First-principles data

A nitrogen-on-germanium substitution (N_Ge) in zinc-blende GeSi (space group F-43m, #216) (ordered structure, neutral defect with 1 unpaired electron, N relaxed off-site, defect concentration 1×10²⁰ cm⁻³) was studied in r2SCAN + T-matrix and Boltzmann transport (remark: this method missed its lab check; leaves out scattering by the defect's spin or reorientation; the real, disordered material conducts heat much less well), where its lattice thermal conductivity at 200 K equals 64.2 W/(m K), its lattice thermal conductivity at 400 K equals 38.4 W/(m K) and its lattice thermal conductivity at 600 K equals 29.3 W/(m K).
Within HSE06 (partly with r2SCAN force constants) + T-matrix and Boltzmann transport, interstitial molybdenum (Mo_i) in AlN (uncharged defects at 1E20/cm3, mean over crystal directions) (remark: the same calculation in r2SCAN missed its lab check; from a small supercell, whose images affect the defect strongly) is found to have a lattice thermal conductivity at 200 K of 169 W/(m K), a lattice thermal conductivity at 400 K of 98.5 W/(m K) and a lattice thermal conductivity at 600 K of 72.9 W/(m K).
Within HSE06 (partly with r2SCAN force constants) + T-matrix and Boltzmann transport, La on Si's site in 4H-SiC (space group P63mc) (4H polytype, quasi-cubic (k) Si site, charge -1, no free-carrier scattering, 1e20 defects/cm³, averaged over directions) (remark: the same calculation in r2SCAN missed its lab check on dopants that give free carriers; the defect's scattering is probably a little low; from a small supercell, whose images affect the defect strongly) is found to have a lattice thermal conductivity at 200 K of 173 W/(m K), a lattice thermal conductivity at 400 K of 109 W/(m K) and a lattice thermal conductivity at 600 K of 82.4 W/(m K).
Within PBEsol (partly with r2SCAN force constants) + T-matrix and Boltzmann transport, a niobium-on-zinc substitution (Nb_Zn) in ZnO (defects of charge +3 at 1×10²⁰ cm⁻³, no scattering by free electrons or holes, mean over crystal directions) (remark: the same calculation in r2SCAN missed its lab check on dopants that give free carriers; the defect's scattering is probably a little low; the change in the bonds probably reaches beyond the atoms calculated) is found to have a lattice thermal conductivity at 200 K of 33.2 W/(m K), a lattice thermal conductivity at 400 K of 18.5 W/(m K) and a lattice thermal conductivity at 600 K of 12.7 W/(m K).
Within PBEsol (partly with r2SCAN force constants) + T-matrix and Boltzmann transport, an arsenic-on-phosphorus substitution (As_P) in InP (1 × 10²⁰ neutral defects per cubic centimeter) (remark: the same calculation in r2SCAN missed its lab check) is found to have a lattice thermal conductivity at 200 K of 52.6 W/(m K), a lattice thermal conductivity at 400 K of 25.1 W/(m K) and a lattice thermal conductivity at 600 K of 15.3 W/(m K).
A lanthanum-on-aluminum substitution (La_Al) in alpha-Al2O3 (space group R-3c, #167) (charge q = 0, with off-site relaxation of La, n_def = 1×10²⁰ cm⁻³, avg. over directions) was studied in HSE06 (partly with r2SCAN force constants) + T-matrix and Boltzmann transport (remark: the same calculation in r2SCAN missed its lab check; may not be converged in the phonon mesh), where its lattice thermal conductivity at 200 K equals 38.8 W/(m K), its lattice thermal conductivity at 400 K equals 19.1 W/(m K) and its lattice thermal conductivity at 600 K equals 13.4 W/(m K).
Be on In's site in zinc-blende InAs (space group F-43m) (charge -1, no free-carrier scattering, 1e20 defects/cm³) was studied in r2SCAN + T-matrix and Boltzmann transport (remark: this method missed its lab check on dopants that give free carriers; the defect's scattering is probably a little low; the host's gap nearly or wholly closes in this functional), where its lattice thermal conductivity at 200 K equals 24.0 W/(m K), its lattice thermal conductivity at 400 K equals 12.7 W/(m K) and its lattice thermal conductivity at 600 K equals 8.25 W/(m K).
Within PBEsol (partly with r2SCAN force constants) + T-matrix and Boltzmann transport, Y on Ga's site in β-Ga2O3 (space group C2/m) (octahedral Ga site, neutral, 1e20 defects/cm³, averaged over directions) (remark: the same calculation in r2SCAN missed its lab check) is found to have a lattice thermal conductivity at 200 K of 21.1 W/(m K), a lattice thermal conductivity at 400 K of 10.4 W/(m K) and a lattice thermal conductivity at 600 K of 7.06 W/(m K).
Within PBEsol (partly with r2SCAN force constants) + T-matrix and Boltzmann transport, a boron-on-magnesium substitution (B_Mg) in MgO (neutral charge state, spin S = 1/2, off-site relaxation of boron, concentration 1x10^20 cm^-3) (remark: the same calculation in r2SCAN missed its lab check; leaves out scattering by the defect's spin or reorientation) is found to have a lattice thermal conductivity at 200 K of 58.6 W/(m K), a lattice thermal conductivity at 400 K of 30.5 W/(m K) and a lattice thermal conductivity at 600 K of 20.4 W/(m K).
Na on Ga's site in zinc-blende GaAs (space group F-43m) (charge -2, no free-carrier scattering, 1e20 defects/cm³) was studied in PBEsol (partly with r2SCAN force constants) + T-matrix and Boltzmann transport (remark: the same calculation in r2SCAN missed its lab check on dopants that give free carriers; the defect's scattering is probably a little low; rough, as an atom is too loosely held to be harmonic), where its lattice thermal conductivity at 200 K equals 21.1 W/(m K), its lattice thermal conductivity at 400 K equals 12.7 W/(m K) and its lattice thermal conductivity at 600 K equals 9.11 W/(m K).
Within HSE06 (partly with r2SCAN force constants) + T-matrix and Boltzmann transport, a germanium-on-gallium substitution (Ge_Ga) in GaP (1E20 defects/cc, defect charge +1, free-carrier scattering off) (remark: the same calculation in r2SCAN missed its lab check on dopants that give free carriers; the defect's scattering is probably a little low) is found to have a lattice thermal conductivity at 200 K of 169 W/(m K), a lattice thermal conductivity at 400 K of 74.0 W/(m K) and a lattice thermal conductivity at 600 K of 45.2 W/(m K).
An antimony-on-indium substitution (Sb_In) in ZnInGaO4 (space group R3m, #160) (modeled as ordered, 1 x 10^20 defects per cm^3 of charge +2, ignoring phonon scattering by free carriers, mean over all directions) was studied in HSE06 (partly with r2SCAN force constants) + T-matrix and Boltzmann transport (remark: the same calculation in r2SCAN missed its lab check on dopants that give free carriers; the defect's scattering is probably a little low; the real, disordered material conducts heat much less well), where its lattice thermal conductivity at 200 K equals 38.4 W/(m K), its lattice thermal conductivity at 400 K equals 16.5 W/(m K) and its lattice thermal conductivity at 600 K equals 10.5 W/(m K).
Within PBEsol (partly with r2SCAN force constants) + T-matrix and Boltzmann transport, Ga on Ge's site in rutile GeO2 (space group P42/mnm) (charge -1, no free-carrier scattering, 1e20 defects/cm³, averaged over directions) (remark: the same calculation in r2SCAN missed its lab check on dopants that give free carriers; the defect's scattering is probably a little low) is found to have a lattice thermal conductivity at 200 K of 74.3 W/(m K), a lattice thermal conductivity at 400 K of 30.4 W/(m K) and a lattice thermal conductivity at 600 K of 19.2 W/(m K).
Within HSE06 (partly with r2SCAN force constants) + T-matrix and Boltzmann transport, interstitial arsenic (As_i) in bixbyite In2O3 (space group Ia-3, #206) (1E20 defects/cc, defect charge +3, free-carrier scattering off) (remark: the same calculation in r2SCAN missed its lab check on dopants that give free carriers; the defect's scattering is probably a little low; rough, as an atom is too loosely held to be harmonic) is found to have a lattice thermal conductivity at 200 K of 6.29 W/(m K), a lattice thermal conductivity at 400 K of 4.55 W/(m K) and a lattice thermal conductivity at 600 K of 3.73 W/(m K).
Within r2SCAN + T-matrix and Boltzmann transport, a titanium-on-boron substitution (Ti_B) in cubic BAs (neutral charge state, 1 unpaired electron, off-site Ti, resembling a vacancy–interstitial pair, defect concentration 1 × 10²⁰ cm⁻³) (remark: this method missed its lab check; leaves out scattering by the defect's spin or reorientation; rough, as its electronic state depends on the k-points) is found to have a lattice thermal conductivity at 200 K of 112 W/(m K), a lattice thermal conductivity at 400 K of 66.7 W/(m K) and a lattice thermal conductivity at 600 K of 52.4 W/(m K).
Within r2SCAN + T-matrix and Boltzmann transport, a gallium-on-boron substitution (Ga_B) in zinc-blende BP (space group F-43m, #216) (1 × 10²⁰ neutral defects per cubic centimeter) (remark: this method missed its lab check) is found to have a lattice thermal conductivity at 200 K of 263 W/(m K), a lattice thermal conductivity at 400 K of 126 W/(m K) and a lattice thermal conductivity at 600 K of 89.5 W/(m K).
Si was studied in HSE06 (partly with r2SCAN force constants) + Boltzmann transport (3- and 4-phonon and isotope scattering) (remark: only informally compared with measurements), where its lattice thermal conductivity at 200 K equals 314 W/(m K), its lattice thermal conductivity at 300 K equals 174 W/(m K), its lattice thermal conductivity at 400 K equals 121 W/(m K) and its lattice thermal conductivity at 600 K equals 73.4 W/(m K). In the lab, it shows a thermal conductivity of 150 W/(m K) (bulk).
Within r2SCAN + T-matrix and Boltzmann transport, a substitutional strontium impurity (Sr_C) in diamond (C) (charge state -1, 1 unpaired electron, free-carrier scattering neglected, defect concentration 1 × 10²⁰ cm⁻³) (remark: this method missed its lab check on dopants that give free carriers; leaves out scattering by the defect's spin or reorientation; its structure depends on the supercell's size) is found to have a lattice thermal conductivity at 200 K of 422 W/(m K), a lattice thermal conductivity at 400 K of 358 W/(m K) and a lattice thermal conductivity at 600 K of 336 W/(m K).
Within HSE06 (partly with r2SCAN force constants) + T-matrix and Boltzmann transport, interstitial copper (Cu_i) in Ge (1E20 defects/cc, defect charge +1, free-carrier scattering off) (remark: the same calculation in r2SCAN missed its lab check on dopants that give free carriers; rough, as an atom is too loosely held to be harmonic; rough, as it relaxed to another structure than r2SCAN's; that move may be an artifact of one k-point) is found to have a lattice thermal conductivity at 200 K of 53.7 W/(m K), a lattice thermal conductivity at 400 K of 30.0 W/(m K) and a lattice thermal conductivity at 600 K of 21.1 W/(m K).